Computed values

Q: What does PBEsol ΔSCF on r²SCAN+rVV10 geometries give for a surface O atom (bonded to H and 2 Ir; donating an H bond to Br; 0.4 Å above the adsorbate-free surface's top heavy atom) beside reacted HBr (split into Br (on Ir) and H (on O)) on Ir(111) with one fcc-bound O atom per four top-layer Ir atoms (2×2 periodicity) (coverage 0.98 × 10¹⁴ cm⁻²) (remark: other products may be lower)?
A: The binding energy Eb of the oxygen 1s level with respect to the Fermi energy after calibration to one experimental line is 530.67 eV.

Q: What does r²SCAN ΔSCF on r²SCAN+rVV10 geometries give for an O atom (in CO2; bonded to C) of reacted CO2 (turned into C2H3O2 (with CH3 from the slab, on Si)) on CH3-functionalized α-cristobalite SiO2(101) with 4.9 Si–CH3 sites/nm² (coverage 0.61 × 10¹⁴ cm⁻²) (remark: its lab check passed, but had no case like this; other products may be lower)?
A: The binding energy Eb of the oxygen 1s level with respect to the vacuum level of the surface without adsorbates (calibrated to one measured line) is 537.03 eV, the O 1s chemical shift referenced to the substrate's own O 1s line is 0.21 eV, the O 1s XPS shift due to initial-state effects, measured from the substrate's own peak is 0.04 eV and the final-state contribution to the O 1s core-level shift relative to the substrate peak is 0.17 eV.

Task: estimate the r²SCAN ΔSCF on r²SCAN+rVV10 geometries result for an O atom (in CO; bonded to C; one of 2 alike) of reacted W(CO)6 (split into C4O4W (on Rh) and 2 × CO (on Rh)) on bare Rh(111) (coverage 1.01 per nm²) (remark: its lab check passed, but had no case like this; other products may be lower).
Answer: binding energy Eb of the oxygen 1s level with respect to the Fermi energy after calibration to one experimental line 530.30 eV

Task: estimate the PBEsol ΔSCF on r²SCAN+rVV10 geometries result for a surface O atom (bonded to Ga, and to B of the adsorbate; 0.5 Å above the adsorbate-free surface's top heavy atom) beside reacted BCl3 (split into BCl2 (on O and Zn) and Cl (on Ga)) on clean amorphous InGaZnO4 (coverage 0.86 × 10¹⁴ cm⁻²) (remark: its lab check passed, but had no case like this; one small patch, and a learned potential made the glass; other products may be lower).
Answer: binding energy Eb of the oxygen 1s level with respect to the vacuum level of the surface without adsorbates (calibrated to one measured line) 537.77 eV and O 1s chemical shift referenced to the substrate's own O 1s line 1.68 eV

Q: What does r²SCAN ΔSCF on r²SCAN+rVV10 geometries give for a surface O atom (bonded to Mo of the adsorbate; 1.6 Å above the adsorbate-free surface's top heavy atom) beside reacted MoF6 (turned into F6MoO (with O from the slab, on Al)) on a-Al2O3 with F coverage of 7.2 nm⁻² (coverage 0.90 × 10¹⁴ cm⁻²) (remark: its lab check passed, but had no case like this; one small patch, and a learned potential made the glass; the surface is metastable, as it has a lower form; other products may be lower; less sure, as electrons probably drifted into a level that the hole pulls down)?
A: The binding energy Eb of the oxygen 1s level with respect to the vacuum level of the surface without adsorbates (calibrated to one measured line) is 539.56 eV, the O 1s chemical shift referenced to the substrate's own O 1s line is 1.84 eV and the final-state contribution to the O 1s core-level shift relative to the substrate peak is -0.73 eV.

Task: estimate the HSE06 ΔSCF on r²SCAN+rVV10 geometries result for a surface O atom (bonded to 2 Hf, and to Al of the adsorbate; 0.7 Å below the adsorbate-free surface's top heavy atom) beside the adsorbed product of the step O-H* + AlEt3 → O-AlEt2* + C2H6 on hydroxylated monoclinic HfO2(-111) surface (2.3 terminal OH/nm², 2.3 bridging OH/nm²) (coverage 0.76 × 10¹⁴ cm⁻²) (remark: its lab check passed, but had no case like this; the product may have lower forms).
Answer: binding energy Eb of the oxygen 1s level with respect to the vacuum level of the surface without adsorbates (calibrated to one measured line) 535.13 eV and O 1s chemical shift referenced to the substrate's own O 1s line -0.06 eV

Task: estimate the r²SCAN ΔSCF on r²SCAN+rVV10 geometries result for an O atom (bonded to H and C, and to Ru of the surface) of intact adsorbed EtCOOH on pristine RuAl (110) facet (coverage 1.00 × 10¹⁴ cm⁻²) (remark: its lab check passed, but had no case like this).
Answer: binding energy Eb of the oxygen 1s level with respect to the Fermi energy after calibration to one experimental line 533.19 eV

Q: What does PBEsol ΔSCF on r²SCAN+rVV10 geometries give for an O atom (bonded to C and Hf, and to Mo of the surface; one of 3 alike) of intact adsorbed Hf(OMe)4 on Mo(110) (clean surface) (coverage 0.89 × 10¹⁴ cm⁻²) (remark: its lab check passed, but had no case like this)?
A: The binding energy Eb of the oxygen 1s level with respect to the Fermi energy after calibration to one experimental line is 531.69 eV.

Q: What does PBEsol ΔSCF on r²SCAN geometries give for an O atom (bonded to 3 Hf at 2.06 to 2.10 Å; 3.5 Å into the monoclinic HfO2(010) from the electrode's outer plane) in a stack of monoclinic HfO2(010) between Mo(110) electrodes (remark: atoms' shifts narrowly missed their lab check; one small model of the interface; the oxide's binding energies are probably too high)?
A: The binding energy of the oxygen 1s core level from the Fermi energy, calibrated using one experimental line is 531.08 eV.

Task: estimate the RPBE ΔSCF on r²SCAN+rVV10 geometries result for an O atom (in ClMoO2; bonded to Mo) of the adsorbed product of the step MoO2Cl2 → MoO2Cl* + Cl* on Pd(111) (clean surface) (coverage 0.95 × 10¹⁴ cm⁻²) (remark: its lab check passed, but had no case like this; the product may have lower forms).
Answer: binding energy Eb of the oxygen 1s level with respect to the Fermi energy after calibration to one experimental line 529.56 eV

Q: What does PBEsol ΔSCF on r²SCAN+rVV10 geometries give for an O atom (in C9H9O3Ru; bonded to C, and to Ru of the surface; one of 2 alike) of the adsorbed product of the step Ru(dmbd)(CO)3 → C9H9O3Ru* + H* (Ru(dmbd)(CO)3 dissociates at a C-H bond of one of the diene's methyls; dmbd = 2,3-dimethylbutadiene) on Ru(0001) with a quarter monolayer of atomic oxygen adsorbed at hcp hollows in a (2×2) arrangement (coverage 0.99 × 10¹⁴ cm⁻²) (remark: its lab check passed, but had no case like this; the product may have lower forms)?
A: The binding energy Eb of the oxygen 1s level with respect to the Fermi energy after calibration to one experimental line is 531.14 eV.